First-principles data

compound & space group & method & atomic volume [A^3/atom] \\
\hline
LiSrP & P6$_3$/mmc, hexagonal & r²SCAN & 22 \\